{"compound": "FeMn3B2", "space_group": "Fmm2", "system": "(001) plane strained biaxially by -1%", "method": "r2SCAN", "lattice parameter a [Å]": 3.987, "b [Å]": 6.931, "c [Å]": 7.307, "crystal density [g/cm^3]": 7.969, "average nearest-neighbor distance ⟨dNN⟩ [Å]": 2.094, "shortest center-to-vertex distance in the Mn coordination polyhedron [Å]": 2.123}
{"compound": "Nb2In", "space_group": "I4/mmm", "method": "r2SCAN", "lattice parameter a [Å]": 3.498, "c [Å]": 9.494, "crystal density [g/cm^3]": 8.595, "average nearest-neighbor distance ⟨dNN⟩ [Å]": 2.872}
{"compound": "WC-type HfS", "system": "(11-20) plane strained biaxially by +2.4%", "method": "r2SCAN", "lattice parameter a [Å]": 3.440, "c [Å]": 3.517, "crystal density [g/cm^3]": 9.905, "average nearest-neighbor distance ⟨dNN⟩ [Å]": 2.629, "shortest center-to-vertex distance in the Hf coordination polyhedron [Å]": 2.629, "longest Hf bond length in the first coordination shell [Å]": 2.656, "lab value": "unstrained HfS (hexagonal, P-6m2): a = 3.375, c = 3.435 Å"}
{"compound": "rock-salt CaO", "space_group": "Fm-3m", "system": "at 12 GPa", "method": "r2SCAN", "lattice parameter a [Å]": 4.660, "crystal density [g/cm^3]": 3.680, "average nearest-neighbor distance ⟨dNN⟩ [Å]": 2.330, "shortest center-to-vertex distance in the Ca coordination polyhedron [Å]": 2.330, "longest Ca bond length in the first coordination shell [Å]": 2.330, "dilatation ΔV/V [%]": -8.174, "lab value": "CaO (cubic, Fm-3m) at ambient pressure: density 3.4 g/cm³ (293 K); CaO (fcc, Fm-3m) at ambient pressure: a = 4.811 Å (298 K)"}